Calculated properties

formula	theory	result
F$\bar{4}$3m AlAs (110) with a P4/mcc TaTe$_4$ (100) overlayer	r2SCAN+rVV10	shortest film–substrate distance 2.66 angstrom; interfacial dipole 0.26 eV
Cmce Ta$_3$I$_7$ (001) with a Fm$\bar{3}$m Cu (110) overlayer	r2SCAN+rVV10	shortest film–substrate distance 2.52 angstrom; interfacial dipole -0.32 eV
Fm$\bar{3}$m ZrO$_2$ (111) with a P4/mmm TaRu (101) overlayer	r2SCAN+rVV10	shortest film–substrate distance 1.98 angstrom; interfacial dipole 0.49 eV
Cmcm NiB(110) on R-3m LaCuO2(01-12)	r2SCAN+rVV10	shortest film–substrate distance 1.93 angstrom; interfacial dipole 1.42 eV
Fm$\bar{3}$m CaSe (100) with a Fm$\bar{3}$m Ca (100) overlayer	r2SCAN+rVV10	shortest film–substrate distance 3.01 angstrom; interfacial dipole 0.46 eV
Fm$\bar{3}$m HfO$_2$ (111) with a Pbcn Mo$_2$C (101) overlayer	r2SCAN+rVV10	shortest film–substrate distance 2.13 angstrom; interfacial dipole -0.17 eV
I$\bar{4}$2m Cu$_2$ZnGeSe$_4$ (001) with a Fm$\bar{3}$m LaTe (100) overlayer	r2SCAN+rVV10	shortest film–substrate distance 2.67 angstrom; interfacial dipole -1.61 eV
Pnma YScO$_3$ (001) with a P4/mbm V$_3$B$_2$ (201) overlayer	r2SCAN+rVV10	shortest film–substrate distance 1.98 angstrom; interfacial dipole 1.90 eV
P2$_1$2$_1$2$_1$ GeF$_2$ (101) with an I$\bar{4}$ Ni$_3$P (101) overlayer	r2SCAN+rVV10	shortest film–substrate distance 1.97 angstrom; interfacial dipole 0.05 eV
R$\bar{3}$ CaSnF$_6$ (01$\bar{1}$2) with a P6$_3$/mmc WB$_2$ (0001) overlayer	r2SCAN+rVV10	shortest film–substrate distance 2.10 angstrom; interfacial dipole 0.48 eV
I4/mmm Sm$_2$O$_2$Te (103) with a Fd$\bar{3}$m C (100) overlayer	r2SCAN+rVV10	shortest film–substrate distance 1.43 angstrom
Pnma GdAlO$_3$ (110) with a Fd$\bar{3}$m NdMg$_2$ (111) overlayer	r2SCAN+rVV10	shortest film–substrate distance 2.11 angstrom; interfacial dipole 0.14 eV